Simulation summary

crystal & symmetry & system & theory & result \\
\hline
tetragonal SrCo$_2$Ga$_2$(100) & I4/mmm & 6.2 Å thick film & HISS & net spin moment 0.60 μB/atom \\
Co5NiS8 & I-4m2 & neutral Co vacancy (6-fold site), 28-atom cell & DFT-HSE06 & electronic density of states near the Fermi level (within about 0.4 eV) 0.281 states/eV per atom \\
Se36S17I & C2 & - & BEEF-vdW & maximum site-projected spin moment 0.178 μB \\
orthorhombic Co$_5$B$_2$P & Fmmm & - & DFT-HSE06 & total spin moment per cell 27.11 μB; maximum site-projected spin moment 1.674 μB \\